Q: What does HSE06+D3 give for CuGaO2 (Pna21) (no spin)?
A: The ΔEf is -1.28 eV/atom.